Calculated properties

According to DD-r2SCANH with spin-orbit coupling, vacancy-ordered double perovskite Cs2HfCl6 has an excess of the least direct gap over the band gap by DD-r2SCANH of 0.00 eV. According to r2SCAN, orthorhombic FeO(OH) [Pca2_1] has a density of 4.46 g/cm³, an energy above competing phases of 6 meV/atom and a cohesive energy of 4.61 eV/atom. When FeO(OH) (goethite, Pnma) is measured, the density is 4.3 g/cm³ (specific gravity). According to r2SCAN+U, tetragonal CsK2MnO4 [I-42m] has a density of 3.47 g/cm³. According to DD-r2SCANH with spin-orbit coupling, orthorhombic Bi2O2S [Pnnm] has an excess of the least direct gap over the band gap by DD-r2SCANH of 0.39 eV.